Simulation summary

compound & symmetry & case & theory & remark & result \\
\hline
Al2S2Se & I41md, #109 & - & B3PW91 & - & computed widest gap near the Fermi level 4.285 eV; computed gap between filled and empty levels 4.285 eV \\
Sn4Ge4S3Se5 & Pm, #6 & point defect Sb(Se) (site 4 of 5), 1 in 10 & HSE06 & doubtful & net spin moment of the cell 0.250 μB; largest spin moment on one atom 0.052 μB \\